Computed values

We ran HSE06 on a neutral Cu monovacancy (VCu) (site 3 of 6) in Ga₃Cu₁₁ in Pm (28-atom supercell) and found that its density of states within about 0.4 eV of the Fermi level is 0.245 states/eV per atom.
When a neutral Cu antisite on the Pd site (CuPd) in In₄CuPd₂ in R-3m (28-atom supercell) is calculated with LDA, the density of states within about 0.4 eV of the Fermi level is 0.418 states/eV per atom.
When Nb-site Ce (CeNb) in 2H-NbS₂ in P6₃/mmc (doped with 25% cerium) is calculated with r2SCAN+rVV10+SOC, the density of states within about 0.4 eV of the Fermi level is 0.626 states/eV per atom.
We ran MS-B86bl on NbV2 in Fd-3m and found that its density of states within about 0.4 eV of the Fermi level is 1.275 states/eV per atom.
When a neutral Cu antisite on the Ag site (CuAg) (site 1 of 4) in CuAg₇ in P-1 (24-atom supercell) is calculated with GAM (remark: doubtful: the k-mesh, or the interpolation on it, may be too coarse), the density of states within about 0.4 eV of the Fermi level is 0.247 states/eV per atom.
When A15 Zr3Au in Pm-3n is calculated with r2SCAN, the density of states within about 0.4 eV of the Fermi level is 0.947 states/eV per atom.
When Al₄Cu₂NiIr in Cmm2 is calculated with r2SCAN+rVV10, the density of states within about 0.4 eV of the Fermi level is 0.270 states/eV per atom.
We ran r2SCAN+rVV10 on TaMoS2Te2 in Pm and found that its density of states within about 0.4 eV of the Fermi level is 0.539 states/eV per atom.
When Co2Cu5Al in R-3m is calculated with PBEsol, the density of states within about 0.4 eV of the Fermi level is 0.674 states/eV per atom, the spin polarisation near the Fermi level is -46.76 %, the shear modulus (Hill average) is 69.92 GPa, the Young's modulus (Hill average) is 184.2 GPa, the elastic constant C11 is 287.4 GPa and the elastic constant C12 is 127.9 GPa.
When Hf-site Zr (ZrHf) in PtHfSr in P4/nmm (1 out of 8) is calculated with r2SCAN-L, the density of states within about 0.4 eV of the Fermi level is 0.904 states/eV per atom.
When Ni₃Co₅ in Cmmm is calculated with r2SCAN+rVV10, the density of states within about 0.4 eV of the Fermi level is 0.878 states/eV per atom, the spin polarisation near the Fermi level is -69.89 % and the largest spin moment on one atom is 1.984 μB.
We ran r2SCAN on Co-site Ir (IrCo) (site 5 of 7) in Ni₅Pd₄Co₇ in Pmm2 (doped with 14.3% iridium) and found that its density of states within about 0.4 eV of the Fermi level is 1.017 states/eV per atom, its spin polarisation near the Fermi level is -66.55 %, its net spin moment of the cell is 17.52 μB and its largest spin moment on one atom is 2.120 μB.
We ran PBEsol on Cd substituting for Al in Ga4AlAsSb4 in R3m (1 in 4) and found that its density of states within about 0.4 eV of the Fermi level is 0.136 states/eV per atom.
We ran vdW-DF3-opt1 on LiAl3Cu12 in Im-3m and found that its density of states within about 0.4 eV of the Fermi level is 0.301 states/eV per atom.
We ran HSE12 on a neutral N vacancy (site 2 of 5) in Zr5V2C2N5 in P1 (28-atom cell) (remark: doubtful: the cells may differ in a second way, such as a distortion that only some of them made, so their differences needn't come from the stated change) and found that its density of states within about 0.4 eV of the Fermi level is 0.247 states/eV per atom.
When In₆Ag₃Sr₂ in P31m is calculated with HISS, the density of states within about 0.4 eV of the Fermi level is 0.342 states/eV per atom.